## Cu2PtMg3 (P-3m1)
r²SCAN results
Bader volume averaged over Mg sites: 5.5 Å³
Bader volume averaged over Pt sites: 31.7 Å³
Bader volume averaged over Cu sites: 21.7 Å³

## Ga2CuSc3 (P-3m1)
r²SCAN results
reflectance at 450 nm: 48 %
reflectance at 550 nm: 50 %
reflectance at 633 nm: 52 %
reflectance at 650 nm: 52 %

## Sr3NaCl7 (Cmcm)
r2SCAN+rVV10 shifted to the HSE06 gap results
long-wavelength index of refraction: 1.65
high-frequency relative permittivity: 2.71
index of refraction at 589 nm: 1.67
birefringence Δn at long wavelengths: 0.007
birefringence at 589 nm: 0.008
Abbe number V_d: 48

## TaInO4 (I41md)
r²SCAN results
Ta NQCC (absolute value): 1159 MHz
highest nuclear quadrupole resonance frequency of tantalum: 226 MHz

## InAuO2 (P63/mmc)
r²SCAN results
V_zz(In): 9.69 ×10²¹ V/m²
EFG asymmetry (In): 0.00
In NQCC (absolute value): 181 MHz
highest nuclear quadrupole resonance frequency of indium: 30.1 MHz
V_zz(O): 4.70 ×10²¹ V/m²
EFG asymmetry (O): 0.00

## C14H13N3O4S (P-1)
r2SCAN+rVV10 results
electron effective mass for density of states calculations: 6.9 m0
electron effective density of states (Nc) at room temperature: 4.6e+20 cm^-3
energy difference between the first and second conduction bands: 0.11 eV
effective mass of holes: 4.7 m0
hole DOS mass m_dh: 5.6 m0
VB effective density of states at room temperature: 3.3e+20 cm^-3

## AlPd5I2 (I4/mmm)
r2SCAN+rVV10 results
shear modulus: 26.3 GPa
modulus of elasticity in tension: 64.9 GPa
Poisson ratio: 0.23
volumetric mass density: 8.33 g/cm3
bulk modulus: 38.3 GPa
universal anisotropic index: 0.72
lab value: density 8.405 g/cm³ (single crystal, X-ray density, X-ray diffraction)

## K4Cm2(CO3)3F4 (C2)
r²SCAN results
n(C 2p) per atom summed over filled states: 1.4
mean energy of the filled carbon 2p states measured from the valence band edge: -6.23 eV
n(O 2p) per atom summed over filled states: 4.7
mean energy of the filled oxygen 2p states measured from the valence band edge: -3.42 eV
n(F 2p) per atom summed over filled states: 5.6
mean energy of the filled fluorine 2p states measured from the valence band edge: -3.48 eV

## Mo3Cu2Se4 (P-1)
r²SCAN results
bulk resistivity times mean free path along the axis where the product is largest: 138 ×10⁻¹⁶ Ω m²

## Na2MoF6 (P42/mnm)
r2SCAN+U results
electron eff. mass (ab plane): 17 m0

## Fe2MnF8 (I-42m)
r2SCAN+U results
n(Mn 3d) per atom summed over filled states: 5.1
mean energy of the filled manganese 3d states measured from the valence band edge: -1.19 eV
n(Fe 3d) per atom summed over filled states: 5.5
mean energy of the filled iron 3d states measured from the valence band edge: -6.31 eV
n(F 2p) per atom summed over filled states: 5.7
mean energy of the filled fluorine 2p states measured from the valence band edge: -3.60 eV

## SrPuO8Se2 (P-1)
HSE results
theoretical VBM–CBM gap: 2.56 eV

## Ta2MnS5 (Cmcm)
r2SCAN+rVV10 results
remark: elastically unstable
volumetric mass density: 5.83 g/cm3

## AlLu2Si2 (Immm)
r²SCAN results
real permittivity ε′ at 633 nm: 6.0
imaginary part of the dielectric function at 633 nm: 21

## CdNiGe2O6 (C2/c)
r2SCAN+U results
V_zz(Cd): -9.88 ×10²¹ V/m²
EFG asymmetry (Cd): 0.02
V_zz(Ni): -1.42 ×10²¹ V/m²
EFG asymmetry (Ni): 0.26
Ni NQCC (absolute value): 5.57 MHz
highest nuclear quadrupole resonance frequency of nickel: 2.82 MHz

## Ag5PtPd4 (P-1)
r²SCAN results
mean atoms-in-molecules (AIM) charge on Pd: -0.10 e
mean atoms-in-molecules (AIM) charge on Pt: -0.33 e
mean atoms-in-molecules (AIM) charge on Ag: 0.15 e

## Bi2O6Se (Ccce)
r²SCAN results
stiffness matrix element C44: 34.7 GPa
stiffness matrix element C55: 38.8 GPa
stiffness matrix element C66: 41.4 GPa

## MgSiAsP (I212121)
r²SCAN results
effective mass of electrons: 0.36 m0

## NdPSe4 (P-1)
r2SCAN+rVV10 results
hole DOS mass m_dh: 3.0 m0
VB effective density of states at room temperature: 1.3e+20 cm^-3
E(VB) − E(VB−1): 0.10 eV

## CoFrF6 (P-1)
r2SCAN+U results
magnetization M: 0.00 μB per atom

## Tm5Sb3 (Pnma)
r2SCAN+rVV10 results
NN Tm–Sb separation: 2.94 Å

## NaLi3CoTeO6 (C2)
r2SCAN+U results
NN Te–O separation: 1.93 Å
NN Li–O separation: 2.06 Å
NN Co–O separation: 2.08 Å
NN Na–O separation: 2.24 Å

## Ca3Cu3P4O16 (P21/c)
r²SCAN results
shear modulus: 43.6 GPa
modulus of elasticity in tension: 110 GPa
Poisson ratio: 0.26
volumetric mass density: 3.61 g/cm3
bulk modulus: 73.4 GPa
universal anisotropic index: 0.34

## Pd2CoS4 (Imma)
r²SCAN results
mean atoms-in-molecules (AIM) charge on Co: 0.79 e
mean atoms-in-molecules (AIM) charge on Pd: 0.43 e
mean atoms-in-molecules (AIM) charge on S: -0.41 e